Compound & Symmetry & Case & Method & min. optical phonon freq. at Γ (imag. as negative) [1/cm] \\
\hline
CsTlSnF6 & P312 & - & SevenNet-l3i5 (machine-learned potential) & -26.11 \\
SnSSe & P6_3mc & under biaxial strain of +3% in the (0001) plane, other dimensions fixed & r2SCAN+D3(BJ) & 21.79 \\
Al3Ga3N4P2 & P3m1 & - & PET-OMat-S (machine-learned potential) & 62.01 \\
Al2RuSr & Cmcm & - & GGA-PBEsol & 73.67 \\